Task: estimate the GGA-PBE result for Sc substituting for Ti in TiMoAl6 [P4/mmm] (under -1.2% of biaxial strain in the (001) plane, 1 in 4).
Answer: density of states within about 0.4 eV of the Fermi level 0.337 states/eV per atom

Task: estimate the HSE06@PBE result for the (11-20) ordered In0.5Al0.5Sb surface [#156] (slab thickness = 4.5 Å).
Answer: electron affinity 3.5 eV

Q: What does HSE06@PBE give for a (100) film of MgZnF4 (about 13 Å thick ({110} on the underlying tetragonal axes), with Cl for the outermost F)?
A: The calculated smallest direct gap is 2.821 eV.

Q: What does HSE06 give for the (11-20) surface of wurtzite AlP [P63mc] (15.5 Å film)?
A: The calculated band gap is 2.6 eV.
Measurements on bulk AlP (zinc blende, F-43m) find a band gap of 2.43 eV (298 K).